PET-OMat-S (machine-learned potential) run on MgNaAs (P4/nmm) finished: ΔHf = -0.63 eV atom⁻¹
PET-MAD-S 1.6 (machine-learned potential) run on Ga5InSb6 (Cm) finished: ΔHf = -0.21 eV atom⁻¹
DFT-PBEsol run on NiSbSe4 (P2/m) finished: ΔHf = -0.20 eV atom⁻¹
DFT-PBEsol run on ordered YSc0.5In0.5N2 (I-4m2) finished: ΔHf = -1.59 eV atom⁻¹
optB88-vdW run on In2Ag9Au (Cmmm) finished: ΔHf = -0.03 eV atom⁻¹
DFT-PBEsol run on ordered Hf0.5Zr0.5Se2 (R-3m) finished: ΔHf = -1.06 eV atom⁻¹
DFT-PBEsol run on ordered Sc0.5In0.25Ga0.25N (P2/m) finished: ΔHf = -0.99 eV atom⁻¹
DFT (LDA) run on Co6WNb (P-6m2), in the ferromagnetic phase (remark: doubtful: it includes the strain energy of another functional's geometry) finished: ΔHf = -0.21 eV atom⁻¹